Calculated properties

Crystal, System, Functional, Remark, Segregation energy relative to a substitutional site in bulk RuAl (negative = favorable segregation) [eV]
Sn substituting for Ru at the Σ3 (112)[1-10] symmetric tilt grain boundary in RuAl with the CsCl structure, "substituting on the most open Ru site, one solute atom per 0.87 nm²", r2SCAN, not checked against measurements; the host has moments that may be an artifact, -0.35